Computed values

NiAl (space group Pm-3m), (100) biaxial tension, equal in-plane strains, zero out-of-plane normal stress by r²SCAN => relative volume change at 0.8% biaxial strain 0.6 %, relative volume change at 2% biaxial strain 1.7 %, relative volume change at 4% biaxial strain 3.6 %, relative volume change at 6% biaxial strain 5.9 %
C (space group Fd-3m), under (110)[001] shear, all other stress components relaxed by r²SCAN => relative volume change at 1.4% shear strain 0.0 %, relative volume change at 3.5% shear strain 0.1 %, relative volume change at 7% shear strain 0.5 %, relative volume change at 10.5% shear strain 1.0 %, relative volume change at 14% shear strain 1.9 %, relative volume change at 17.5% shear strain 3.4 %
CoSi2 (space group Fm-3m), fluorite-type structure, under a constant hydrostatic pressure of 8 GPa, in tension along [100], other stresses relaxed, stress and strain counted from the hydrostatic state by r²SCAN (remark: run without spin, though a magnetic state lies lower at the highest stress) => volumetric strain at a tensile strain of 1% 0.2 %, volumetric strain at a tensile strain of 2.5% 0.6 %, volumetric strain at a tensile strain of 5% 1.2 %, volumetric strain at a tensile strain of 7.5% 1.8 %, volumetric strain at a tensile strain of 10% 2.4 %, volumetric strain at a tensile strain of 12.5% 3.0 %
AlN (space group P63mc), wurtzite-type, equal biaxial tensile strain parallel to (0001), out-of-plane lattice parameter optimized by r²SCAN => relative volume change at 0.8% biaxial strain 1.2 %, relative volume change at 2% biaxial strain 2.9 %, relative volume change at 4% biaxial strain 5.5 %, relative volume change at 5% biaxial strain 6.6 %, relative volume change at 6% biaxial strain 7.8 %, relative volume change at 7% biaxial strain 8.3 %